DFT results

| Formula | Symmetry | System | Method | Remark | Result | observed |
|---|---|---|---|---|---|---|
| Na₂BePbP₂ | #156 | ε_biax = -3% in the (0001) plane, all other strains zero | r2SCAN meta-GGA | - | theoretical minimum direct band gap 0.923 eV | - |
| TiCo₂Al | #123 | - | MACE-MPA-0 (machine-learned potential) | - | volume per atom 12.4 Å^3/atom | - |
| RePd5Si | P4/mmm | - | vdW-DF-C09 | - | total magnetic moment per atom 0.35 μB/atom | - |
| TiMnPtIn | #216 | lattice fixed to that of TiMnPtAl | r2SCAN meta-GGA | doubtful | D(E) averaged from about 0.2 eV below to about 0.2 eV above E_F 0.793 states/eV per atom; ⟨v_F⟩ 3.231 10⁵ m/s; spin polarization ratio near the Fermi energy -39.88 %; largest atomic spin magnetic moment 2.759 μ_B | - |
| ordered Ga₀.₂In₀.₈As₀.₂Sb₀.₈ | #160 | ε_[0001] = +1%, uniaxial | DFT (PBEsol) | - | volume per atom 32.4 Å^3/atom | - |
| Sn4SeS5Te2 | P1 | - | PET-OMAD-S (machine-learned potential) | doubtful: it includes the strain energy of another functional's geometry | E_form -0.30 eV/atom | - |
| AgHg2GaTe4 | I-42m | -2.25% biaxial strain in the (001) plane, other dimensions held | HSE06 hybrid DFT | - | theoretical band gap E_g 0.69 eV | - |
| TiRhCoPb | #216 | - | SevenNet-0 (machine-learned potential) | not the ground state | v_L (polycrystal) 3.982 km/s; transverse elastic wave velocity in the polycrystal 0.885 km/s; Debye temperature derived from elastic moduli 119.3 K | - |
| Nb5MnIr4 | P4/mmm | - | r2SCAN meta-GGA | - | D(E) averaged from about 0.2 eV below to about 0.2 eV above E_F 0.701 states/eV per atom | - |
| Pt3In | I4/mmm | - | PET-OMat-S (machine-learned potential) | - | elastic stiffness constant C44 64.49 GPa; Poisson's ratio (Hill) 0.388; v_L (polycrystal) 3.760 km/s; transverse elastic wave velocity in the polycrystal 1.609 km/s; Debye temperature derived from elastic moduli 211.8 K | Pt3In (Cu3Au type, Pm-3m): Debye temperature 272 K (calorimetric, extrapolated to 0 K) |
| ordered Rb₀.₅K₀.₅CuC₂ | #115 | - | HSE06+BSE | - | binding energy E_b of the lowest-energy direct exciton 0.994 eV; photon energy of the first optically allowed exciton resonance 2.417 eV | - |
| Co₈Ge | #139 | - | PET-OMat-S (machine-learned potential) | - | B_0 165 GPa | - |
| β-PbO | Pbcm | at 0.5 GPa | HSEsol | - | theoretical band gap E_g 2.93 eV | PbO (massicot, Pbcm) at ambient pressure: band gap 2.8 eV |
| Cs₂MgH₄ | #139 | - | DFT (PBEsol) | - | VRH shear modulus G 12.81 GPa; E_VRH 30.89 GPa; elastic stiffness constant C11 39.51 GPa; elastic stiffness constant C12 12.13 GPa; elastic stiffness constant C13 6.47 GPa | - |
| MnCoNi₁₄ | #38 | - | MACE-MPA-0 (machine-learned potential) | - | E_form -0.01 eV/atom | - |
| C₇H₈N₄S | #4 | 2 GPa | DD-RSH-CAM | - | theoretical minimum direct band gap 5.005 eV | - |